When Na at the Ce position (Na_{Ce}) in cubic CeO2 is calculated with DD-RSH-CAM (remark: r2SCAN misplaces the host's 4f levels), the transition level ε(1+/0) measured from the VBM is 1.13 eV, the transition level ε(1+/0) measured down from the CBM is 4.01 eV, the transition level ε(0/3-) measured from the VBM is 2.00 eV and the transition level ε(0/3-) measured down from the CBM is 3.14 eV.

When Tc on Ga's site in InGaZnO4 (P2/m) (with its cations ordered, net spin 3 μB at charge +1 and 4 μB at charge 0) is calculated with HSE06, the transition level ε(1+/0) measured from the VBM is 2.70 eV and the transition level ε(1+/0) measured down from the CBM is 0.32 eV.

When the Ti adatom on free-standing penta-PdSe2 monolayer is calculated with r2SCAN+rVV10 (remark: such values missed their lab check), the transition level ε(1+/0) measured from the VBM is 0.08 eV, the transition level ε(1+/0) measured down from the CBM is 1.53 eV, the (+1/0) transition level referenced to vacuum is -5.53 eV, the transition level ε(0/1-) measured from the VBM is 1.30 eV, the transition level ε(0/1-) measured down from the CBM is 0.31 eV and the (0/-1) transition level referenced to vacuum is -4.32 eV.

We ran r2SCAN with HSE06 band edges on Sn on Pb's site in PbZrO3 (Pbam) (on the 4g site with 4 O neighbours at a mean 2.50 Å) (remark: the host's gap is unsure; the carriers probably lie mostly on the host's atoms) and found that its transition level ε(2+/0) measured from the VBM is 1.39 eV and its transition level ε(2+/0) measured down from the CBM is 2.47 eV.

We ran G0W0@r2SCAN + r2SCAN relaxation energies on substitutional Ca (Ca_{C}) in diamond (C) (remark: not converged with the cell's size; the host's gap may be too narrow; not checked against measurements) and found that its transition level ε(1-/2-) measured from the VBM is 4.31 eV.

When Pd on Si's site in α-quartz SiO2 (P3221) is calculated with HSE06 (remark: less sure for a partly filled d or f shell; the host's gap may be too narrow), the transition level ε(1+/0) measured from the VBM is 0.87 eV, the transition level ε(1+/0) measured down from the CBM is 6.96 eV, the transition level ε(0/1-) measured from the VBM is 2.72 eV, the transition level ε(0/1-) measured down from the CBM is 5.11 eV, the transition level ε(1-/2-) measured from the VBM is 5.25 eV and the transition level ε(1-/2-) measured down from the CBM is 2.57 eV.

When the Mn interstitial (Mn_{i}) in zinc-blende SiGe (F-43m) (an ordered alloy, in its lowest form at each charge) is calculated with DD-r2SCAN (remark: not checked against measurements), the transition level ε(2+/1+) measured from the VBM is 0.26 eV, the dε(+2/+1)/dP, referenced to the VBM is -25 meV/GPa and the d(EC − ET)/dp, +2/+1 level is 8 meV/GPa.

We ran HISS on a N interstitial (N_{i}) in beta-Si3N4 (net spin 1 μB at charge -2 and 0 μB at charge -3, in a metastable form at charge -2) (remark: one charge is never the lowest (negative U); an unsure charge correction; this method missed its lab check) and found that its transition level ε(2-/3-) measured from the VBM is 2.59 eV and its transition level ε(2-/3-) measured down from the CBM is 4.04 eV.

We ran DD-r2SCAN on the O vacancy (V_{O}) in cubic Y2O3 (Ia-3) (in its lowest form at each charge) (remark: not checked against measurements) and found that its transition level ε(2+/1+) measured from the VBM is 3.65 eV, its dε(+2/+1)/dP, referenced to the VBM is -14 meV/GPa and its d(EC − ET)/dp, +2/+1 level is 43 meV/GPa.

We ran r²SCAN on Cu at the Ga position (Cu_{Ga}) in hexagonal GaN (net spin 3 μB at charge +1 and 2 μB at charge 0) (remark: this method missed its lab check) and found that its transition level ε(1+/0) measured from the VBM is 0.14 eV and its transition level ε(1+/0) measured down from the CBM is 2.22 eV.

When V_W in free-standing monolayer 2H-WSe2 is calculated with rev-vdW-DF2 (remark: such values missed their lab check), the transition level ε(1+/0) measured from the VBM is -0.09 eV, the transition level ε(1+/0) measured down from the CBM is 1.69 eV, the (+1/0) transition level referenced to vacuum is -5.40 eV, the transition level ε(0/1-) measured from the VBM is 0.92 eV, the transition level ε(0/1-) measured down from the CBM is 0.67 eV and the (0/-1) transition level referenced to vacuum is -4.39 eV.

When Re at the Si position (Re_{Si}) in 4H-SiC (on the hexagonal site of Si, net spin 1 μB at charge 0 and 0 μB at charge -1) is calculated with HSE06, the transition level ε(0/1-) measured from the VBM is 2.64 eV and the transition level ε(0/1-) measured down from the CBM is 0.50 eV.

When the B interstitial (B_{i}) in β-MoSi2 is calculated with DD-RSH-CAM + a hydrogenic model with r2SCAN's band mass (remark: an unsure finite-size correction; a lower state may be missing; this method missed its lab check), the transition level ε(1+/0) measured from the VBM is 0.36 eV and the transition level ε(1+/0) measured down from the CBM is 0.00 eV.

When interstitial Cu in BN (F-43m) is calculated with r2SCAN with HSE06 band edges (remark: a lower state may be missing; not converged with the cell's size; less sure for a partly filled d or f shell; the host's gap may be too narrow), the transition level ε(1+/1-) measured from the VBM is 4.15 eV and the transition level ε(1+/1-) measured down from the CBM is 1.64 eV.

We ran r²SCAN on the Ta interstitial (Ta_{i}) in monoclinic HfO2 (P2_1/c) (net spin 1 μB at charge +4 and 0 μB at charge +3) (remark: the spin is unsure; this method missed its lab check) and found that its transition level ε(4+/3+) measured from the VBM is 2.35 eV and its transition level ε(4+/3+) measured down from the CBM is 2.23 eV.

We ran HSE06 on yttrium ad-atom on a free-standing InSe sheet one layer thick (remark: a charge is only barely stable; such values missed their lab check) and found that its transition level ε(2+/1+) measured from the VBM is 0.10 eV, its transition level ε(2+/1+) measured down from the CBM is 2.17 eV and its (+2/+1) transition level referenced to vacuum is -6.34 eV.

We ran r2SCAN+rVV10 with HSE06 band edges on interstitial H in GeAsSe (Pnna) (remark: a lower state may be missing) and found that its transition level ε(1+/1-) measured from the VBM is 1.61 eV and its transition level ε(1+/1-) measured down from the CBM is 0.66 eV.

We ran r2SCAN with HSE06 band edges on the N interstitial (N_{i}) in HfZrO4 (P2_1) (an ordered alloy) (remark: a lower state may be missing; the host's gap may be too narrow) and found that its transition level ε(3+/1+) measured from the VBM is 1.40 eV, its transition level ε(3+/1+) measured down from the CBM is 4.31 eV, its transition level ε(1+/0) measured from the VBM is 1.95 eV, its transition level ε(1+/0) measured down from the CBM is 3.76 eV, its transition level ε(0/1-) measured from the VBM is 2.79 eV and its transition level ε(0/1-) measured down from the CBM is 2.92 eV.

When Ru on In's site in zinc-blende InP (F-43m) is calculated with G0W0@r2SCAN + r2SCAN+rVV10 relaxation energies (remark: less sure for a partly filled d or f shell; a charge may not be stable; not converged with the cell's size; not checked against measurements), the transition level ε(0/1-) measured from the VBM is 1.57 eV.

We ran HSE06 on P at the F position (P_{F}) in rutile MgF2 (P4_2/mnm) (remark: the host's gap may be too narrow) and found that its transition level ε(1+/0) measured from the VBM is 5.16 eV, its transition level ε(1+/0) measured down from the CBM is 4.31 eV, its transition level ε(0/1-) measured from the VBM is 6.67 eV, its transition level ε(0/1-) measured down from the CBM is 2.80 eV, its transition level ε(1-/2-) measured from the VBM is 7.77 eV and its transition level ε(1-/2-) measured down from the CBM is 1.70 eV.

We ran DD-RSH-CAM on As at the Si position (As_{Si}) in sinoite (Si2ON2) (remark: the host's gap may be too wide; this method missed its lab check) and found that its transition level ε(1+/1-) measured from the VBM is 4.88 eV, its transition level ε(1+/1-) measured down from the CBM is 3.23 eV, its transition level ε(1-/3-) measured from the VBM is 6.77 eV and its transition level ε(1-/3-) measured down from the CBM is 1.34 eV.

We ran r2SCAN with HSE06 band edges on the Cu interstitial (Cu_{i}) in alpha-TeO2 (remark: a lower state may be missing; less sure for a partly filled d or f shell; the host's gap may be too narrow) and found that its transition level ε(2+/1+) measured from the VBM is 1.53 eV, its transition level ε(2+/1+) measured down from the CBM is 2.64 eV, its transition level ε(1+/1-) measured from the VBM is 2.92 eV and its transition level ε(1+/1-) measured down from the CBM is 1.25 eV.

When the Zn interstitial (Zn_{i}) in B-Ta2O5 (C2/c) is calculated with DD-RSH-CAM (remark: a lower state may be missing; this method missed its lab check), the transition level ε(2+/1+) measured from the VBM is 5.06 eV and the transition level ε(2+/1+) measured down from the CBM is 0.59 eV.

We ran HSE06 on a vacancy–F defect pair (V_{La}–F_{O}) in A-La2O3 (in its lowest form at each charge) (remark: not checked against measurements) and found that its transition level ε(2-/3-) measured from the VBM is 5.24 eV.

We ran r2SCAN+rVV10 + spin-orbit coupling on substitutional defect Sn_Ga in an unsupported GaS sheet one monolayer thick (remark: such values missed their lab check) and found that its transition level ε(1+/0) measured from the VBM is 1.74 eV, its transition level ε(1+/0) measured down from the CBM is 1.06 eV, its (+1/0) transition level referenced to vacuum is -4.75 eV, its transition level ε(0/1-) measured from the VBM is 2.38 eV, its transition level ε(0/1-) measured down from the CBM is 0.42 eV and its (0/-1) transition level referenced to vacuum is -4.11 eV.

We ran r²SCAN on Pt on Ga's site in β-Ga2O3 (C2/m) (on the Ga site with 6 O neighbours at a mean 2.00 Å, net spin 1 μB at charge 0 and 0 μB at charge -1) (remark: one charge would lose its carrier to a band; this method missed its lab check) and found that its transition level ε(0/1-) measured from the VBM is 3.33 eV and its transition level ε(0/1-) measured down from the CBM is -0.31 eV.

When B substitutional at the S site of freestanding single-layer 2H-MoS2 is calculated with r2SCAN+rVV10 (remark: such values missed their lab check), the transition level ε(1+/0) measured from the VBM is -0.22 eV, the transition level ε(1+/0) measured down from the CBM is 1.99 eV, the (+1/0) transition level referenced to vacuum is -6.38 eV, the transition level ε(0/1-) measured from the VBM is 0.72 eV, the transition level ε(0/1-) measured down from the CBM is 1.05 eV and the (0/-1) transition level referenced to vacuum is -5.44 eV.

We ran r2SCAN+rVV10 + spin-orbit coupling on Ir substitutional at the Mo site of freestanding single-layer 2H-MoSe2 (remark: such values missed their lab check) and found that its transition level ε(2+/1+) measured from the VBM is -0.42 eV, its transition level ε(2+/1+) measured down from the CBM is 1.88 eV, its (+2/+1) transition level referenced to vacuum is -5.90 eV, its transition level ε(1+/0) measured from the VBM is 0.48 eV, its transition level ε(1+/0) measured down from the CBM is 0.99 eV and its (+1/0) transition level referenced to vacuum is -5.00 eV.

We ran dielectric-dependent range-separated hybrid r2SCAN on Ti_W–V_S complex in free-standing monolayer 2H-WS2 (remark: depends on the cell's size; such values missed their lab check) and found that its transition level ε(1+/0) measured from the VBM is 0.23 eV, its transition level ε(1+/0) measured down from the CBM is 2.70 eV and its (+1/0) transition level referenced to vacuum is -6.20 eV.

When Mn at the Hf position (Mn_{Hf}) in hafnon (HfSiO4) (in its lowest form at each charge) is calculated with HSE06 (remark: not checked against measurements), the transition level ε(0/1-) measured from the VBM is 1.30 eV, the dε(0/-1)/dP, referenced to the VBM is 16 meV/GPa and the d(EC − ET)/dp, 0/-1 level is 9 meV/GPa.

When the N interstitial (N_{i}) in Pb2ZrTiO6 (R3m) is calculated with HSE06 (remark: a lower state may be missing; the guest may have taken a host atom's site; the host's gap is unsure; this method missed its lab check), the transition level ε(1-/3-) measured from the VBM is 2.58 eV and the transition level ε(1-/3-) measured down from the CBM is 1.35 eV.

We ran DD-RSH-CAM on Si at the Te position (Si_{Te}) in alpha-As2Te3 (C2/m) (on the 4i site with 3 As neighbours at a mean 2.82 Å) (remark: a lower state may be missing; spin-orbit coupling matters here, and is left out; this method missed its lab check) and found that its transition level ε(0/2-) measured from the VBM is 0.17 eV and its transition level ε(0/2-) measured down from the CBM is 0.44 eV.